Computed values

compound & case & theory & remark & shortest distance from the molecule's C to the surface's Mo [Å] & height of the precursor's Mo above the undisturbed layer's top heavy atom [Å] & net Bader charge of the adsorbed molecule [e] \\
\hline
bare Mo(110) & Mo(CO)6 adsorbed on a full inhibitor layer of trimethoxy(phenyl)silane (bound by SiPh(OMe)3 → SiC9H13O3* + ½ H2; 1.3 per nm²), less one molecule per cell,, 1.54 nm² cell & r²SCAN+rVV10 & the adsorbed molecule has taken so much charge that it has all but reacted & 2.11 & -2.8 & -3.47 \\